Calculated properties

Compound & Symmetry & Case & Method & Remark & Result \\
\hline
TaNiO$_{4}$ & I4$_{1}$md, #109 & (110) surface plane, 7.0 Å film & N12-SX & - & IP 8.66 eV \\
rutile ruthenium(IV) oxide & - & Ca$_{\mathrm{Ru}}$ center, 1 in 8 & HSE06 & doubtful: it includes the strain energy of another functional's geometry & energy of substitution -1.69 eV \\
Au$_{2}$BaO$_{2}$ & I4$_{1}$/amd, #141 & V$_{\mathrm{Ba}}^{0}$ center, 30-atom cell, from the pure elements & PET-OMAD-S+D3(BJ) (machine-learned potential) & - & E$_{form}$ 6.06 eV \\
TeSeF & P$\bar{1}$, #2 & - & rVV10 & - & G$_{VRH}$ 14.06 GPa; polycrystalline Young's modulus (Hill) 36.66 GPa; Poisson's ratio ν$_{H}$ in the Hill approximation 0.304 \\
Ta2NbP & Cmcm & - & GGA-PBEsol & - & bulk modulus 226 GPa \\
Ta2WVS8 & Imm2 & neutral Ta vacancy, 24-atom cell & LDA & - & N(E) within ~0.4 eV of E$_{F}$ 0.506 states/eV per atom \\
Cs2SrZn2Se4 & C2/m & (010) surface, 6.3 Å film & r²SCAN & - & IP 3.55 eV \\
NiAs-type titanium monosulfide & - & (11$\bar{2}$0) surface plane, 4.8 Å film & AM05 & - & vacuum work function 3.66 eV \\